Simulation summary

Ag3TlBi2O6 (C2/m); r2SCAN meta-GGA; average distance between Tl and its 6 nearest neighbours 2.291 Å; average distance between Bi and its 6 nearest neighbours 2.380 Å
Tl2InH3F6 (C2/m); DFT (PBEsol); average distance between Tl and its 6 nearest neighbours 2.788 Å; average distance between In and its 6 nearest neighbours 2.739 Å
ordered TlBr0.6I0.4 (C2/m, no. 12); r2SCAN meta-GGA; average distance between Tl and its 6 nearest neighbours 3.440 Å